First-principles data

crystal; space group; system; method; remark; result
gallium mononitride; P63mc; twin-like I3 (T2) stacking fault on (0001) planes, repeated every 52 Å; TASK on r²SCAN geometries; not checked against measurements; "calculated band-gap shrinkage 0.080 eV; valence band maximum relative to that of the perfect crystal 0.040 eV; CBM shift relative to the perfect crystal -0.040 eV"
SiC; F-43m; intrinsic stacking fault on (111), repeated every 50 Å; HSE06 on r²SCAN geometries; "a shift away from the gap comes only from the repetition; not converged with the faults' spacing"; "calculated band-gap shrinkage 0.036 eV; valence band maximum relative to that of the perfect crystal 0.064 eV; CBM shift relative to the perfect crystal 0.028 eV"
cadmium(II) selenide; F-43m; (111) extrinsic stacking fault, repeated every 57 Å; TASK on r²SCAN geometries; "not checked against measurements; a shift away from the gap comes only from the repetition"; "calculated band-gap shrinkage -0.002 eV; valence band maximum relative to that of the perfect crystal 0.006 eV; CBM shift relative to the perfect crystal 0.009 eV"
aluminium antimonide; F-43m; APB on (110), after sliding sideways from the ideal structure, under 2% compressive biaxial strain in the plane, repeated every 31 Å; HSE06 on r²SCAN geometries; not checked against measurements; "calculated band-gap shrinkage 0.146 eV; valence band maximum relative to that of the perfect crystal 0.087 eV; CBM shift relative to the perfect crystal -0.059 eV; calculated reference band gap, defect-free bulk 1.428 eV"
gallium(III) antimonide; F-43m; (111) coherent twin boundary, a rotation twin, under 2% compressive biaxial strain in the plane, repeated every 36 Å; r2SCAN meta-GGA; "not checked against measurements; a shift away from the gap comes only from the repetition"; "calculated band-gap shrinkage 0.003 eV; valence band maximum relative to that of the perfect crystal 0.013 eV; CBM shift relative to the perfect crystal 0.010 eV"
ZnSe; F-43m; antiphase boundary on (110), after sliding sideways from the ideal structure, repeated every 30 Å; r2SCAN meta-GGA; not checked against measurements; "calculated band-gap shrinkage 1.064 eV; valence band maximum relative to that of the perfect crystal 0.677 eV; CBM shift relative to the perfect crystal -0.388 eV"
beryllium monoxide; P63mc; I_2 stacking fault on (0001), under 2% compressive biaxial strain in the plane, repeated every 48 Å; TASK on r²SCAN geometries; not checked against measurements; "calculated band-gap shrinkage 0.355 eV; valence band maximum relative to that of the perfect crystal 0.057 eV; CBM shift relative to the perfect crystal -0.298 eV"
InAs; P63mc; prismatic stacking fault on (11-20), with a shift of 1/2[1-101], repeated every 30 Å; TASK on r²SCAN geometries; "not checked against measurements; a shift away from the gap comes only from the repetition"; "calculated band-gap shrinkage 0.038 eV; valence band maximum relative to that of the perfect crystal 0.055 eV; CBM shift relative to the perfect crystal 0.017 eV"
InP; P63mc; inversion domain boundary of Holt's type on (10-10), after sliding sideways from the ideal structure, repeated every 29 Å; TASK on r²SCAN geometries; not checked against measurements; "calculated band-gap shrinkage 0.485 eV; valence band maximum relative to that of the perfect crystal 0.356 eV; CBM shift relative to the perfect crystal -0.129 eV"
boron nitride; F-43m; (111) ISF, repeated every 48 Å; r2SCAN meta-GGA; "not checked against measurements; a shift away from the gap comes only from the repetition"; "calculated band-gap shrinkage -0.001 eV; valence band maximum relative to that of the perfect crystal 0.035 eV; CBM shift relative to the perfect crystal 0.036 eV"
cadmium(II) sulfide; P63mc; intrinsic I_1 fault on the (0001) plane, under 2% compressive biaxial strain in the plane, repeated every 52 Å; r2SCAN meta-GGA; not checked against measurements; "calculated band-gap shrinkage 0.006 eV; valence band maximum relative to that of the perfect crystal 0.001 eV; CBM shift relative to the perfect crystal -0.005 eV"
aluminium arsenide; F-43m; APB on (110), after sliding sideways from the ideal structure, under 3% tensile strain along the plane's normal, counting the work against that constant stress, repeated every 31 Å; TASK on r²SCAN geometries; not checked against measurements; "calculated band-gap shrinkage 0.620 eV; valence band maximum relative to that of the perfect crystal 0.473 eV; CBM shift relative to the perfect crystal -0.147 eV"